Calculations on monoclinic molybdic oxide (MoO₃) (Cc) with r2SCAN yield a magnetic moment per atom of 0.00 μB per atom. With r²SCAN+rVV10, we obtain for orthorhombic NaTlTeO₃ (Iba2) a magnetic moment per atom of 0.00 μB per atom. With r2SCAN, we obtain for orthorhombic MgNiF₄ (Cmmm) a magnetic moment per atom of 0.00 μB per atom. With PBEsol, we obtain for tetragonal LiSrFe₄P₄ (P4/mmm) a magnetic moment per atom of 0.00 μB per atom. Calculations on Na2ZnBr4 (Pc) with r²SCAN+rVV10 yield a magnetic moment per atom of 0.00 μB per atom. With r2SCAN, we obtain for orthorhombic Ti₂RhB₂ (Cmmm) a magnetic moment per atom of 0.00 μB per atom. Calculations on orthorhombic K₂RhCl₅·H₂O (Pnma) with r²SCAN+rVV10 yield a magnetic moment per atom of 0.00 μB per atom. With r2SCAN, we obtain for trigonal Y₄MgSi₃ (P-31m) a magnetic moment per atom of 0.00 μB per atom. Calculations on tetragonal Y₂AgCd (P4/mmm) with r2SCAN yield a magnetic moment per atom of 0.00 μB per atom. Calculations on monoclinic zirconium fluoride (ZrF₄) (P2₁/c) with r2SCAN yield a magnetic moment per atom of 0.00 μB per atom. With optB86b-vdW, we obtain for rhombohedral Pd₂TeSe (R3m) a magnetic moment per atom of 0.00 μB per atom. With r²SCAN+rVV10, we obtain for monoclinic In₃Si₂H₂S₃ (P2₁/m) a magnetic moment per atom of 0.00 μB per atom. With r2SCAN, we obtain for KBa2ClF4 (P4/mmm) a magnetic moment per atom of 0.00 μB per atom. With r2SCAN, we obtain for monoclinic Na₂TaSbO₆ (P2₁/c) a magnetic moment per atom of 0.00 μB per atom. With r²SCAN+rVV10, we obtain for monoclinic Sn₄O(PO₄)₂ (P2₁) a magnetic moment per atom of 0.00 μB per atom. Calculations on CaPtH2 (P4/mmm) with PBEsol yield a magnetic moment per atom of 0.00 μB per atom.